DFT results

When a neutral missing indium atom (site 2 of 4) in orthorhombic As3In6P2Sb (Pmm2) (24-atom cell) is calculated with r2SCAN, the mean outward shift of the defect site's first shell of neighbours is -0.170 Å and the largest shift of a host atom is 0.200 Å.
We ran r2SCAN on a neutral missing gallium atom in monoclinic Ag2Ga2STe3 (C2) (32-atom cell) and found that its mean outward shift of the defect site's first shell of neighbours is -0.146 Å and its largest shift of a host atom is 0.300 Å.
When a neutral Se vacancy (6-fold site) in Ca6YSe8 (Fm-3m) (30-atom cell) is calculated with r2SCAN, the mean outward shift of the defect site's first shell of neighbours is 0.174 Å and the largest shift of a host atom is 0.192 Å.
We ran r2SCAN on a neutral missing tantalum atom (site 3 of 4) in trigonal C4NbTa4V3 (P3m1) (48-atom cell) and found that its mean outward shift of the defect site's first shell of neighbours is 0.049 Å and its largest shift of a host atom is 0.092 Å.
We ran r2SCAN on a neutral Te vacancy (next to 4 Sc) in CsSc3Cu2Te6 (C2/m) (36-atom cell) and found that its mean outward shift of the defect site's first shell of neighbours is 0.130 Å and its largest shift of a host atom is 0.162 Å.
When a neutral S vacancy in Hf2S3 (R-3) (30-atom cell) is calculated with r2SCAN, the mean outward shift of the defect site's first shell of neighbours is -0.012 Å and the largest shift of a host atom is 0.068 Å.
We ran r2SCAN on a neutral missing arsenic atom (8-fold site) in monoclinic As2Cu2K3Rb (Pm) (32-atom cell) (remark: doubtful: a label or description may not fit the structure that was computed) and found that its mean outward shift of the defect site's first shell of neighbours is -0.087 Å and its largest shift of a host atom is 0.476 Å.
When a neutral missing tantalum atom (site 3 of 3) in monoclinic C3SiTa3Ti (Cm) (24-atom cell) is calculated with PBEsol, the mean outward shift of the defect site's first shell of neighbours is 0.073 Å and the largest shift of a host atom is 0.253 Å.